Computed values

r2SCAN predicts that trigonal CrSi35C36 (P3m1) has a volume of 10.4 Å³/atom.

r²SCAN+rVV10 gives a (110) slab of tetragonal Cu2MgGeTe4 (I-42m) (remark: may be polar) a surface energy of 0.55 J/m2.